Computed values

When the titanium lithium antimonide Ti2LiSb3 (P-4m2, tetragonal) (in the unit cell of Ti2ZnSb3) is calculated with r²SCAN, the 300 K lattice-scattering resistivity in the basal plane is 82.31 uOhm cm, the phonon-induced electrical resistivity in the c direction at 300 K is 185.6 uOhm cm, the EPC constant λ is 0.439 and the electron MFP at 300 K is 2.969 nm.

When NbTi2RuN4 (P3m1) is calculated with PBEsol, the bulk modulus is 308 GPa.

When BeO (F-43m) is calculated with WC, the E_form is -2.79 eV per atom. When BeO (P63mc) is measured, the formation enthalpy is -143.1 kcal/mol (298 K).

When AgAlSSe (I2_12_12_1, orthorhombic) is calculated with HSE06, the calculated bandgap is 2.70 eV.

We ran LDA on intermetallic AgCu2In (Ama2, orthorhombic) and found that its calculated bandgap is 0.00 eV.

We ran PBEsol on intermetallic TaRu2Cu (Fm-3m, cubic) and found that its softest optical mode frequency at q = 0 (negative if unstable) is 155.3 cm-1.

When the tin lead sulfide SnPb3S8 (R-3, rhombohedral) is calculated with PBEsol, the bulk modulus is 45 GPa.

When intermetallic CdPt2In (Pmm2, orthorhombic) is calculated with BEEF-vdW, the mean density of states in a window of roughly ±0.2 eV centred on EF is 0.291 states/eV per atom and the ⟨vF⟩ is 10.58 10⁵ m/s.